Simulation summary

With transition-state theory on r2SCAN+rVV10, we obtain for the reaction [C2H2N3]* + Ru(EtCp)2 → EtCp* + [C2H2N3]Ru(EtCp) (Ru(EtCp)2 = bis(ethylcyclopentadienyl)ruthenium) at a full inhibitor layer of 1,2,4-triazole (bound by triazole + NH2* → C2H2N3* + NH3; 3.4 per nm²), less one molecule per cell, on a-Si3N4 with an areal density of 4.3 per nm² for NH2 and 4.3 per nm² for NH (A = 1.16 nm², P = 10 Pa) (remark: not checked against measurements; from a constrained structure, not a true saddle; its edge-sharing tetrahedra may be unusually reactive; one patch of a glass that a learned potential made; the slab has a lower form; with estimated vibrations) a lg(A/s⁻¹) for the forward reaction of the adsorbed reactant, T = 250 °C of 12.9 and a log k (base 10, k in s⁻¹) for the surface reaction from the adsorbed state at 250 °C of -41.2. With transition-state theory on r2SCAN+rVV10, we obtain for the reaction Mo(PhEt)2 → C16H19Mo* + H* (by C-H scission, with the H going to the surface's N; Mo(PhEt)2 = bis(ethylbenzene)molybdenum) on pristine TiN(100) (A = 1.16 nm², P = 10 Pa) (remark: this method missed its lab check on sticking probabilities; crowded by its periodic images; with estimated vibrations) a lg(A/s⁻¹) for the forward reaction of the adsorbed reactant, T = 250 °C of 12.4 and a log k (base 10, k in s⁻¹) for the surface reaction from the adsorbed state at 250 °C of 2.4. With transition-state theory on r2SCAN+rVV10, we obtain for the reaction O-H* + RuCpEt(CO)2 → O-RuEt(CO)2* + CpH (RuCpEt(CO)2 = dicarbonyl(cyclopentadienyl)(ethyl)ruthenium) on OH-terminated amorphous SiO2 (4.1 OH nm⁻²) (A = 1.45 nm², P = 10 Pa) (remark: this method missed its lab check on sticking probabilities; one patch of a glass that a learned potential made; the adsorbed and transition states count from slightly different forms of the surface; the reference surface relaxed to a lower form; the slab has a lower form; with estimated vibrations) a lg(A/s⁻¹) for the forward reaction of the adsorbed reactant, T = 250 °C of 13.2 and a log k (base 10, k in s⁻¹) for the surface reaction from the adsorbed state at 250 °C of -0.3. Calculations on the reaction O-H* + Hf(NMe2)4 → O-Hf(NMe2)3* + HNMe2 (Hf(NMe2)4 = tetrakis(dimethylamido)hafnium) at a full inhibitor layer of aniline (bound by aniline + OH* → C6H6N* + H2O; 4.3 per nm²) on OH-terminated amorphous InGaZnO4 (6.9 OH nm⁻²) (A = 1.16 nm², P = 10 Pa) with transition-state theory on r2SCAN+rVV10 (remark: not checked against measurements; a higher saddle may lie on the way; may be too low, as electrons probably enter the slab's coarsely sampled conduction band; one patch of a glass that a learned potential made; the slab has a lower form; with estimated vibrations) yield a lg(A/s⁻¹) for the forward reaction of the adsorbed reactant, T = 250 °C of 9.6 and a log k (base 10, k in s⁻¹) for the surface reaction from the adsorbed state at 250 °C of -26.9. Calculations on the reaction HfCl4 → HfCl3* + Cl* at a full inhibitor layer of butyl(dimethylamino)dimethylsilane (bound by SiMe2(nBu)(NMe2) → SiC8H20N* + ½ H2; 2.0 per nm²), less one molecule per cell, on bare W(110) surface (A = 1.48 nm², P = 10 Pa) with transition-state theory on r2SCAN+rVV10 (remark: not checked against measurements; from a constrained structure, not a true saddle; the rate leaves out the wait in a deeper state, so may be far too fast; the top may be a constrained point on the way into the layer; with estimated vibrations) yield a lg(A/s⁻¹) for the forward reaction of the adsorbed reactant, T = 250 °C of 12.1 and a log k (base 10, k in s⁻¹) for the surface reaction from the adsorbed state at 250 °C of 11.3. With transition-state theory on r2SCAN+rVV10, we obtain for the reaction [C4H9S]* + Ti(NMe2)4 → NMe2* + [C4H9S]Ti(NMe2)3 (Ti(NMe2)4 = tetrakis(dimethylamido)titanium) at a full inhibitor layer of butanethiol (bound by BuSH → C4H9S* + ½ H2; 5.7 per nm²), less one molecule per cell, on bare Ru(0001) (1.57 nm² cell, gas at 10 Pa) (remark: not checked against measurements; from a constrained structure, not a true saddle; with estimated vibrations) a lg(A/s⁻¹) for the forward reaction of the adsorbed reactant, T = 250 °C of 8.1 and a log k (base 10, k in s⁻¹) for the surface reaction from the adsorbed state at 250 °C of -29.0. Calculations on the reaction Ru(tmm)(CO)3 → Ru(tmm)(CO)2* + CO (Ru(tmm)(CO)3 = tricarbonyl(trimethylenemethane)ruthenium) at a full inhibitor layer of butylphosphonic acid (bound by BuPO3H2 + OH* → PC4H10O3* + H2O; 1.4 per nm²), less one molecule per cell, on amorphous WO3 slab with a surface OH density of 4.1 per nm², modeling the native oxide on tungsten (A = 1.46 nm², P = 10 Pa) with transition-state theory on r2SCAN+rVV10 (remark: not checked against measurements; an unconfirmed saddle; one patch of a glass that a learned potential made; with estimated vibrations) yield a lg(A/s⁻¹) for the forward reaction of the adsorbed reactant, T = 250 °C of 13.0 and a log k (base 10, k in s⁻¹) for the surface reaction from the adsorbed state at 250 °C of -2.1. With transition-state theory on r2SCAN+rVV10, we obtain for the reaction Ru(tmm)(CO)3 → Ru(tmm)(CO)2* + CO (Ru(tmm)(CO)3 = tricarbonyl(trimethylenemethane)ruthenium) at a full inhibitor layer of bis(dimethylamino)dimethylsilane (bound by SiMe2(NMe2)2 + H* → SiC4H12N* + C2H7N; 2.0 per nm²), less one molecule per cell, on OH-terminated amorphous TiO2 (4.1 OH nm⁻²) (A = 1.46 nm², P = 10 Pa) (remark: not checked against measurements; one patch of a glass that a learned potential made; with estimated vibrations) a lg(A/s⁻¹) for the forward reaction of the adsorbed reactant, T = 250 °C of 12.7 and a log k (base 10, k in s⁻¹) for the surface reaction from the adsorbed state at 250 °C of -3.9. Calculations on the reaction Zr(NMe2)4 → Zr(NMe2)3* + NMe2* (Zr(NMe2)4 = tetrakis(dimethylamido)zirconium) at a full inhibitor layer of bis(dimethylamino)dimethylsilane (bound by SiMe2(NMe2)2 + H* → SiC4H12N* + C2H7N; 2.3 per nm²) on hydroxylated monoclinic ZrO2(-111) with 4.5 bridging OH nm⁻² (A = 1.33 nm², P = 10 Pa) with transition-state theory on r2SCAN+rVV10 (remark: not checked against measurements; from a constrained structure, not a true saddle; the reference layer relaxed to a lower form; with estimated vibrations) yield a lg(A/s⁻¹) for the forward reaction of the adsorbed reactant, T = 250 °C of 6.8 and a log k (base 10, k in s⁻¹) for the surface reaction from the adsorbed state at 250 °C of -43.9. With transition-state theory on r2SCAN+rVV10, we obtain for the reaction O-[C3H9Si]* + MoO2Cl2 → O-MoO2Cl* + [C3H9Si]Cl at a full inhibitor layer of (diethylamino)trimethylsilane (bound by SiMe3(NEt2) + H* → SiC3H9* + C4H11N; 2.7 per nm²), less one molecule per cell, on OH-terminated amorphous Al2O3 (7.2 OH nm⁻²) (A = 1.11 nm², P = 10 Pa) (remark: not checked against measurements; one patch of a glass that a learned potential made; the slab has a lower form; with estimated vibrations) a lg(A/s⁻¹) for the forward reaction of the adsorbed reactant, T = 400 °C of 12.2 and a log k (base 10, k in s⁻¹) for the surface reaction from the adsorbed state at 400 °C of 0.8. Calculations on the reaction O-[C3H9Si]* + MoO2Cl2 → O-MoOCl2(O[C3H9Si])* at a full inhibitor layer of (dimethylamino)trimethylsilane (bound by SiMe3(NMe2) + H* → SiC3H9* + C2H7N; 3.4 per nm²), less one molecule per cell, on Si(100)(2×1) saturated with one OH/H pair per dimer (all OH on one side of the row) (A = 1.18 nm², P = 10 Pa) with transition-state theory on r2SCAN+rVV10 (remark: not checked against measurements; with estimated vibrations) yield a lg(A/s⁻¹) for the forward reaction of the adsorbed reactant, T = 400 °C of 13.2 and a log k (base 10, k in s⁻¹) for the surface reaction from the adsorbed state at 400 °C of 1.0. Calculations on the reaction Hf(NMe2)4 → C8H23HfN4* + H* (by C-H scission; Hf(NMe2)4 = tetrakis(dimethylamido)hafnium) at a full inhibitor layer of 1-octanethiol (bound by OctSH → C8H17S* + ½ H2; 6.1 per nm²) on bare Cu(111) surface (A = 1.48 nm², P = 10 Pa) with transition-state theory on r2SCAN+rVV10 (remark: not checked against measurements; a structure isn't fully relaxed; a surface atom is drawn up, over an unknown barrier; from a constrained structure, not a true saddle; its electronic state is in doubt; with estimated vibrations) yield a lg(A/s⁻¹) for the forward reaction of the adsorbed reactant, T = 250 °C of 9.9 and a log k (base 10, k in s⁻¹) for the surface reaction from the adsorbed state at 250 °C of -36.7.